First-principles data

amorphous form of InGaZnO₄, O atom (bonded to 2 Ga and 2 Zn at 1.88 to 2.07 Å), quenched structure 4, no defects
functional: r²SCAN
remark: such values missed their lab check; a learned potential made the glass
¹⁷O quadrupolar coupling constant C_Q: 4.09 MHz
EFG asymmetry parameter η: 0.31